La5Rh3 (space group Pnma) by r²SCAN, from the Fermi surface -> direction-averaged plasma frequency 1.73 eV
GaCdDy (space group P-62m) by r2SCAN -> bulk modulus B 77 GPa
C49 HfSi2 (0 0 1) by r2SCAN -> electron work function 4.37 eV; vs lab value: HfSi2 (Cmcm): work function = 4.51 eV (298 K)
Sn2GeTe3 (space group Cmc21), temperature: 600, bands: hse06, carriers: holes, doping: 19 by strained cells' levels (r²SCAN, without spin-orbit coupling) -> hole deformation potential 4.2 eV
V2Mo2O11 (space group R-3m) by HSE06 -> calculated Eg (direct) 1.76 eV
Ti5WO13 (space group C2) by HSE06 -> calculated bandgap 3.53 eV
CrAlP2O2N4 (space group Cm) by r2SCAN -> ρ 4.18 g/cm3, decomposition energy (negative if stable) 0 meV/atom, cohesion energy 5.25 eV/atom
InCdGeSb3 (space group P21) by r²SCANh -> calculated bandgap 1.12 eV